HSE06 run on zinc-blende AlP (F-43m), Pt on Al's site finished: distance from the Pt atom to its nearest neighbour, P (charge +1) = 2.31 Å, displacement of the Pt atom from the lattice site (charge +1) = 0.21 Å, distance from the Pt atom to its nearest neighbour, P (charge 0) = 2.33 Å, displacement of the Pt atom from the lattice site (charge 0) = 0.16 Å, distance from the Pt atom to its nearest neighbour, P (charge -1) = 2.33 Å, displacement of the Pt atom from the lattice site (charge -1) = 0.19 Å
r²SCAN run on cubic GaP, Pt incorporated on the Ga sublattice (Pt_Ga) (remark: this charge state isn't settled) finished: distance from the Pt atom to its nearest neighbour, P (charge -1) = 2.31 Å, displacement of the Pt atom from the lattice site (charge -1) = 0.15 Å